With r2SCAN, we obtain for CoCu$_2$Al$_4$(0 0 1) (C2/m) (8.0 Å thick film) a near-Fermi-level density of states (DOS, window half-width ≈ 0.2 eV) of 0.457 states/eV per atom.
Calculations on Sr$_2$Pt$_3$NiAl$_4$ (C222) with PBEsol yield a near-Fermi-level density of states (DOS, window half-width ≈ 0.4 eV) of 0.532 states/eV per atom.
With r2SCAN, we obtain for the N$_{O}$ defect (3-fold site) in M'-YTaO$_4$ (x_N = 6.25%) a net spin magnetization integrated over the cell of 1 Bohr magnetons and a maximum atom-resolved spin moment of 0.540 Bohr magnetons.
With PBEsol, we obtain for the neutral V$_{Y}$ defect in YTlSeTe (R3m) (28-atom cell, chemical potentials of the pure elements) an E$_f$ of 6.26 eV.
Calculations on Sc$_3$Ru$_2$Ir (P$\bar{3}$m1) with r2SCAN+SOC yield a near-Fermi-level density of states (DOS, window half-width ≈ 0.4 eV) of 0.595 states/eV per atom.
With HSE06, we obtain for the neutral He$_{i}$ defect in CoNi$_2$Ga$_6$ (P$\bar{3}$m1) (36-atom cell, chemical potentials of the pure elements) (remark: doubtful: it includes the strain energy of another functional's geometry) an E$_f$ of 3.36 eV.
Calculations on Mg$_2$Au$_3$Ag$_2$Hg$_2$ (Cm) with PBEsol (remark: doubtful: the cell and its end members may not have kept one structure) yield an energy relative to the composition-weighted average of Mg$_2$Au$_3$Ag$_4$ and Mg$_2$Au$_3$Hg$_4$ in their C2/m forms of -19.38 meV per atom.
With r2SCAN, we obtain for the neutral Cd$_{Zn}$ defect (site 5 of 5) in CdHgZn$_5$Te$_7$ (R3m) (42-atom simulation cell) a calculated maximum bandgap in the neighbourhood of the Fermi energy of 0.931 eV and a calculated E$_{gap}$ (HOMO-LUMO) of 0.931 eV.
With r2SCAN, we obtain for Mo$_2$Zn(10$\bar{1}$0) (P$\bar{3}$m1) (19.1 Å thick film) a mean distance to the closest neighbouring atom of 2.579 Å, a slab thickness between the outermost nuclei of 17.46 Å and a minimum atomic pair distance r$_{min}$ of 2.409 Å.
Calculations on IrZn$_2$Ge (P6$_3$/mmc) with LDA+SOC yield a cell volume per atom of 14.8 A^3/atom.
With r2SCAN, we obtain for Zr$_{12}$ON$_3$ (P312) a near-Fermi-level density of states (DOS, window half-width ≈ 0.4 eV) of 0.708 states/eV per atom and an energy relative to the composition-weighted average of Zr$_3$O and Zr$_3$N in their P$\bar{3}$1c forms of -0.266 meV per atom.
With PET-OMat-S (machine-learned potential), we obtain for the neutral V$_{P}$ defect (site 5 of 5) in Ga$_6$NP$_5$ (P3m1) (48-atom cell, chemical potentials of the pure elements) an E$_f$ of 2.85 eV.
Calculations on the neutral C$_{i}$ defect in Zr$_3$TaS$_8$ (R$\bar{3}$m) (24-atom cell, chemical potentials of the pure elements) with r2SCAN+SOC (remark: doubtful: it includes the strain energy of another functional's geometry) yield an E$_f$ of 2.31 eV.
Calculations on YSc$_2$Pd$_4$Zn(11$\bar{2}$0) (R$\bar{3}$m) (6.8 Å thick film) with HISS yield a WF of 3.65 eV.
Calculations on La$_3$Ga$_4$ (Immm) with PBEsol yield a bulk modulus K of 57 GPa.
With HSE06, we obtain for a (001)-oriented slab of Mg$_2$Pd$_2$Ga$_3$ (~12 Å thick, indexed on the ordered crystal's axes, outermost Ga replaced by Zn) (remark: doubtful) a near-Fermi-level density of states (DOS, window half-width ≈ 0.2 eV) of 0.268 states/eV per atom.
Calculations on the (110) surface of TiAu2Al (P4/mmm) (6.5 Å film) with r2SCAN yield a net magnetization of 0.32 μB/atom.
With PBEsol, we obtain for Co$_2$Ni$_3$As$_2$(1 1 0) (Ibam) (10.0 Å thick film) a WF of 4.70 eV.
With r2SCAN+SOC, we obtain for HgZn2SSe2 (P1) a cell volume per atom of 23.5 A^3/atom.
With PBEsol, we obtain for the neutral Vac$_{V}$ defect in VTa$_2$NbC$_4$ (R3m) (32-atom simulation cell) a near-Fermi-level density of states (DOS, window half-width ≈ 0.4 eV) of 0.354 states/eV per atom.
With r2SCAN, we obtain for the neutral V$_{In}$ defect in Zr$_2$In (P6$_3$/mmc) (36-atom simulation cell) a mean radial displacement of the defect's first coordination shell (positive outward) of -0.206 Å and a largest host-atom relaxation distance of 0.877 Å.
With r2SCAN, we obtain for the Be$_{Ru}$ defect in B2 RuAl (Pm$\bar{3}$m) (1 out of 16) a unit-cell edge length a of 2.978 Å, a mean dopant–neighbour distance over the 8 closest atoms of 2.629 Å and a ΔV/V (per-atom volumes) of -0.423 %.
With SevenNet-l3i5 (machine-learned potential), we obtain for the neutral C$_{i}$ defect in BaCaMgZn (F$\bar{4}$3m) (32-atom cell, chemical potentials of the pure elements) an E$_f$ of 1.11 eV.
With r2SCAN, we obtain for the neutral Sc$_{Pt}$ defect in Sc$_4$Pt$_2$AgZn (R$\bar{3}$m) (32-atom simulation cell) a mean radial displacement of the defect's first coordination shell (positive outward) of 0.142 Å and a largest host-atom relaxation distance of 0.211 Å.
With HSE06, we obtain for BaCaSi(0 1 0) (Pnma) (5.0 Å thick film) an ionization energy of 2.31 eV.
Calculations on Nb$_5$Mo$_4$(0001) (P$\bar{3}$m1) (8.3 Å thick film) with r2SCAN+SOC yield a near-Fermi-level density of states (DOS, window half-width ≈ 0.2 eV) of 0.797 states/eV per atom.
With PBEsol, we obtain for La2Sc2Bi2P (I4/mmm) a wavenumber of the lowest-lying optical phonon at the Brillouin zone centre (negative if imaginary) of 50.01 1/cm.
Calculations on the neutral V$_{O}$ defect (site 3 of 8) in BaSr$_3$Zr$_4$O$_{12}$ (Pm) (40-atom simulation cell) with r2SCAN yield a calculated maximum bandgap in the neighbourhood of the Fermi energy of 3.330 eV and a calculated E$_{gap}$ (HOMO-LUMO) of 0.742 eV.
With BLYP, we obtain for Pd$_6$CuAl$_2$ (Fmmm) a near-Fermi-level density of states (DOS, window half-width ≈ 0.2 eV) of 0.321 states/eV per atom.
With rev-vdW-DF2, we obtain for the Te$_{Se}$ defect in CdI2-type SnSe$_2$ (1 out of 18) a substitutional energy of 0.47 eV.
With LDA, we obtain for a neutral Sr vacancy in SrZnBiSb (C2/m) (32-atom cell, from the pure elements) (remark: doubtful: it includes the strain energy of another functional's geometry) an E$_f$ of 3.27 eV.
With LDA, we obtain for the neutral Al$_{Pb}$ defect (site 2 of 2) in NaAlPb$_2$O$_6$ (R3) (40-atom cell, chemical potentials of the pure elements) (remark: doubtful: it includes the strain energy of another functional's geometry) an E$_f$ of -2.78 eV.